DFT results

r2SCAN gives CoCuPdS₄ (space group #74) a plasma energy of 0.27 eV, a Fermi-surface rms average of v_F of 1.48 ×10⁵ m/s, a minimum plasma energy ħω_p of 0.25 eV, a plasma frequency along the direction where it is highest of 0.30 eV and a figure of merit ρλ along the optimal transport axis of 969 ×10⁻¹⁶ Ω m². r2SCAN predicts that La₂PdPt₃Sn₂ (space group #156) has a plasma energy of 4.97 eV, a Fermi-surface rms average of v_F of 6.43 ×10⁵ m/s, a ρλ of 13.5 ×10⁻¹⁶ Ω m², a minimum plasma energy ħω_p of 3.90 eV, a plasma frequency along the direction where it is highest of 5.43 eV and a figure of merit ρλ along the optimal transport axis of 11.6 ×10⁻¹⁶ Ω m². r2SCAN predicts that Bi₂Pt₃S₂ (space group #12) has a plasma energy of 3.19 eV, a Fermi-surface rms average of v_F of 6.20 ×10⁵ m/s, a ρλ of 30.9 ×10⁻¹⁶ Ω m², a minimum plasma energy ħω_p of 2.48 eV, a plasma frequency along the direction where it is highest of 3.76 eV and a figure of merit ρλ along the optimal transport axis of 22.6 ×10⁻¹⁶ Ω m². r2SCAN predicts that Al₂CoFe (space group #51) has a plasma energy of 3.83 eV, a Fermi-surface rms average of v_F of 3.71 ×10⁵ m/s, a ρλ of 13.6 ×10⁻¹⁶ Ω m², a minimum plasma energy ħω_p of 3.09 eV, a plasma frequency along the direction where it is highest of 4.25 eV and a figure of merit ρλ along the optimal transport axis of 8.96 ×10⁻¹⁶ Ω m². r2SCAN predicts that Al₂Y₃Zn₄ (space group #12) has a plasma energy of 3.91 eV, a Fermi-surface rms average of v_F of 4.48 ×10⁵ m/s, a ρλ of 15.6 ×10⁻¹⁶ Ω m², a minimum plasma energy ħω_p of 3.65 eV, a plasma frequency along the direction where it is highest of 4.23 eV and a figure of merit ρλ along the optimal transport axis of 12.9 ×10⁻¹⁶ Ω m². r2SCAN gives Ni15In4Si (space group P4/mmm) a plasma energy of 3.34 eV, a Fermi-surface rms average of v_F of 2.67 ×10⁵ m/s, a ρλ of 15.0 ×10⁻¹⁶ Ω m², a minimum plasma energy ħω_p of 2.91 eV, a plasma frequency along the direction where it is highest of 3.54 eV and a figure of merit ρλ along the optimal transport axis of 13.5 ×10⁻¹⁶ Ω m². r2SCAN predicts that Au₃GaMg₂ (space group #164) has a plasma energy of 6.85 eV, a Fermi-surface rms average of v_F of 10.9 ×10⁵ m/s, a ρλ of 11.9 ×10⁻¹⁶ Ω m², a minimum plasma energy ħω_p of 6.18 eV, a plasma frequency along the direction where it is highest of 7.16 eV and a figure of merit ρλ along the optimal transport axis of 11.0 ×10⁻¹⁶ Ω m². r2SCAN predicts that In₂La₂Zn (space group #12) has a plasma energy of 2.14 eV, a Fermi-surface rms average of v_F of 3.19 ×10⁵ m/s, a ρλ of 37.6 ×10⁻¹⁶ Ω m², a minimum plasma energy ħω_p of 1.94 eV, a plasma frequency along the direction where it is highest of 2.29 eV and a figure of merit ρλ along the optimal transport axis of 34.5 ×10⁻¹⁶ Ω m². r2SCAN gives CoMn (space group #74) a plasma energy of 5.19 eV, a Fermi-surface rms average of v_F of 5.25 ×10⁵ m/s, a ρλ of 11.6 ×10⁻¹⁶ Ω m², a minimum plasma energy ħω_p of 4.99 eV, a plasma frequency along the direction where it is highest of 5.46 eV and a figure of merit ρλ along the optimal transport axis of 8.52 ×10⁻¹⁶ Ω m². r2SCAN+U predicts that BaO₈SbV₂ (space group #147) has a plasma energy of 0.68 eV, a Fermi-surface rms average of v_F of 1.09 ×10⁵ m/s, a ρλ of 158 ×10⁻¹⁶ Ω m², a minimum plasma energy ħω_p of 0.45 eV, a plasma frequency along the direction where it is highest of 0.77 eV and a figure of merit ρλ along the optimal transport axis of 126 ×10⁻¹⁶ Ω m². r2SCAN+U gives O₈SnTaV₂ (space group #65) a plasma energy of 0.72 eV, a Fermi-surface rms average of v_F of 1.40 ×10⁵ m/s, a ρλ of 142 ×10⁻¹⁶ Ω m², a minimum plasma energy ħω_p of 0.52 eV, a plasma frequency along the direction where it is highest of 0.99 eV and a figure of merit ρλ along the optimal transport axis of 79.4 ×10⁻¹⁶ Ω m². r2SCAN predicts that GeRh₂Sc (space group #139) has a plasma energy of 4.97 eV, a Fermi-surface rms average of v_F of 7.48 ×10⁵ m/s, a ρλ of 15.2 ×10⁻¹⁶ Ω m², a minimum plasma energy ħω_p of 2.26 eV, a plasma frequency along the direction where it is highest of 8.00 eV and a figure of merit ρλ along the optimal transport axis of 5.99 ×10⁻¹⁶ Ω m². r2SCAN+rVV10 gives Zr2PI2 (space group P-3m1) a plasma energy of 3.46 eV, a Fermi-surface rms average of v_F of 7.12 ×10⁵ m/s, a ρλ of 29.5 ×10⁻¹⁶ Ω m², a minimum plasma energy ħω_p of 0.54 eV, a plasma frequency along the direction where it is highest of 4.21 eV and a figure of merit ρλ along the optimal transport axis of 19.9 ×10⁻¹⁶ Ω m². r2SCAN predicts that Co₂Ge₂MgSr (space group #164) has a plasma energy of 3.20 eV, a Fermi-surface rms average of v_F of 3.81 ×10⁵ m/s, a ρλ of 20.5 ×10⁻¹⁶ Ω m², a minimum plasma energy ħω_p of 0.95 eV, a plasma frequency along the direction where it is highest of 3.86 eV and a figure of merit ρλ along the optimal transport axis of 14.4 ×10⁻¹⁶ Ω m². r2SCAN gives Ca2Ag3Sn2 (space group C2/m) a plasma energy of 3.81 eV, a Fermi-surface rms average of v_F of 7.54 ×10⁵ m/s, a ρλ of 27.2 ×10⁻¹⁶ Ω m², a minimum plasma energy ħω_p of 2.65 eV, a plasma frequency along the direction where it is highest of 4.43 eV and a figure of merit ρλ along the optimal transport axis of 20.3 ×10⁻¹⁶ Ω m². r2SCAN predicts that Cu₆MnZn₅ (space group #71) has a plasma energy of 7.20 eV, a Fermi-surface rms average of v_F of 9.77 ×10⁵ m/s, a ρλ of 9.86 ×10⁻¹⁶ Ω m², a minimum plasma energy ħω_p of 6.61 eV, a plasma frequency along the direction where it is highest of 7.61 eV and a figure of merit ρλ along the optimal transport axis of 8.72 ×10⁻¹⁶ Ω m².